Computed values

Crystal  Case  Theory  Remark  ¹⁴N nuclear quadrupole coupling constant [MHz]  net spin within the atom's Voronoi cell [electrons]
β-Si$_3$N$_4$  substitutional C impurity at the Si site complexed with a substitutional C impurity at the Si site, charge -1, spin 1/2, about C1 symmetry, nucleus: N with 1 C at 1.47 Å and 2 Si at 1.76 to 1.78 Å, 1.47 Å from the atom with the most spin  r²SCAN on HSE06 geometries  this charge is never the stable one  -3.89  0.036